[HSE] Ni4ZnAl3 (P4/mmm), (110) face, 4.0 Å slab: calculated band-gap energy = 0.00 eV
[r2SCAN+D3(BJ)-ATM] InAl2P2Sb (Imm2): direction-averaged hole mass m_h (harmonic mean) = 0.326 m_e
[HSE] LiZn2GaSe4 (I-42m), Ti atom occupying a Ga lattice site, substitution level 1/4 (remark: doubtful): calculated largest energy gap near the Fermi level = 1.971 eV
[N12] Hf2Ni12P7 (P-6), Zr atom occupying a Hf lattice site (18-fold site), substitution level 1/4 (remark: doubtful: it includes the strain energy of another functional's geometry): energy of substitution = -0.33 eV
[r²SCAN] SrAuZnGa2 (I-4m2), neutral Au vacancy, 25-atom supercell, referenced to the pure elements: formation energy = 1.42 eV
[BEEF-vdW] HfNi6Ge6 (P6/mmm), (10-11) face, 11.4 Å slab: work function = 4.90 eV
[HLE16] ferrous pseudobrookite (FeTi2O5), (001) face, 5.0 Å slab: net magnetic moment μ = 0.50 μB/atom
[GGA-PBEsol] Ti2Ga5 (P4/mbm), (100) face, 9.0 Å slab: calculated band-gap energy = 0.00 eV
[GAM] Rb2TiF5 (P4/mmm), O atom occupying a F lattice site (2-fold site), substitution level 1/20 (remark: doubtful: it includes the strain energy of another functional's geometry): energy of substitution = 0.12 eV
[r²SCAN] Fe3Si4 (C2/m), (001) surface, 8.9 Å film (remark: doubtful: it includes the strain energy of another functional's geometry): surface energy per unit area = 1.63 J/m²
[r2SCAN+SOC] BaLaCuS3 (Pnma), Zn atom occupying a Cu lattice site, substitution level 1/8 (remark: doubtful: it includes the strain energy of another functional's geometry): energy of substitution = 0.39 eV
[HSE] SrMgPdGe2 (I-4m2), Ag atom occupying a Pd lattice site, substitution level 1/5: DOS within ~0.4 eV of E_F = 0.245 states/eV per atom
[r²SCAN] ZrTa2MoSi2 (Fmm2): DOS within ~0.4 eV of E_F = 0.639 states/eV per atom
[HISS] In2Ga2STe5 (Cm), (010) face, 6.2 Å slab (remark: doubtful: the cells may differ in a second way, such as a distortion that only some of them made, so their differences needn't come from the stated change): calculated band-gap energy = 2.16 eV
[GGA-PBEsol] WRh3Al2 (P4/mmm): DOS within ~0.2 eV of E_F = 0.327 states/eV per atom, G_H = 137.8 GPa, Young's modulus E in the Hill approximation = 348.5 GPa, elastic constant C11 = 454.6 GPa, elastic constant C12 = 122.5 GPa, elastic constant C13 = 177.7 GPa
[r2SCAN+D3(BJ)-ATM] Ba4BiSe2 (I41/amd), La atom occupying a Ba lattice site, substitution level 1/16: energy of substitution = 0.79 eV
[HSE] BaPt2CuGa4 (R-3m): DOS within ~0.4 eV of E_F = 0.349 states/eV per atom
[GGA-PBEsol] Ba2InGa3 (Fmmm), neutral In-on-Ga antisite defect (site 1 of 2), 24-atom supercell, referenced to the pure elements: formation energy = 0.15 eV
[HSE] HfCuGaAl (Pmmm), neutral interstitial H, 32 atoms per supercell: DOS within ~0.4 eV of E_F = 0.241 states/eV per atom
[r²SCAN] Hf3TiP4 (P3m1): volume = 17.4 Å^3/atom
[GGA-PBEsol] Ba2BiTaO6 (R-3), Zn atom occupying a Bi lattice site, substitution level 1/4 (remark: doubtful): energy of substitution = 0.24 eV
[SG4] MoPtPd, film with its surfaces parallel to the (110) planes, ca. 11 Å thick, in the ordered crystal's own setting, outermost Pd sites occupied by Ag: work function = 4.98 eV
[HSE] Y2Sc3 (I4/mmm), (110) surface, 7.1 Å film: calculated band-gap energy = 0.00 eV
[optB88-vdW] Ni2AgIn (P-6m2): DOS within ~0.4 eV of E_F = 0.935 states/eV per atom
[MACE-MPA-0 (machine-learned potential)] Ba4Y4Sb3As (Amm2): ΔH_f = -0.86 eV atom⁻¹
[r²SCAN] In3N2P (R3), Pb substituting for In (site 3 of 4), 1 in 12: net μ_spin per cell = 0.999 μB, largest local spin magnetic moment μ_spin = 0.158 μB
[BEEF-vdW] Y3WO7 (C2221), S atom occupying an O lattice site (site 2 of 5), substitution level 1/28 (remark: doubtful: it includes the strain energy of another functional's geometry): energy of substitution = 4.28 eV
[r²SCAN] MnPd2Pt2Zn3 (Pmmm): DOS within ~0.4 eV of E_F = 0.228 states/eV per atom, DOS spin polarization near E_F = -10.18 %, G_H = 66.69 GPa, Young's modulus E in the Hill approximation = 177.3 GPa, largest local spin magnetic moment μ_spin = 4.227 μB, MnPd4Zn3–MnPt4Zn3 mixing energy (Pmmm endmembers as reference) = -4.632 meV atom⁻¹
[SCAN+rVV10] Mg2ZnSnSe4 (I-42m): ΔH_f = -0.88 eV atom⁻¹
[HSE] PbC2N2S2 (C2/c), neutral C vacancy, 28 atoms per supercell: mean radial shift ⟨Δr⟩ of the defect's first neighbours (negative if inward) = -0.015 angstrom, maximum host-atom displacement = 1.242 angstrom
[HSE06+D3(BJ)] TaBSe (R-3m), neutral Ta vacancy, 24 atoms per supercell: DOS within ~0.4 eV of E_F = 0.256 states/eV per atom
[r²SCAN] Hf2Pd2Cu2InGa (P-4m2), neutral Ga vacancy, 32 atoms per supercell: mean radial shift ⟨Δr⟩ of the defect's first neighbours (negative if inward) = -0.046 angstrom, maximum host-atom displacement = 0.059 angstrom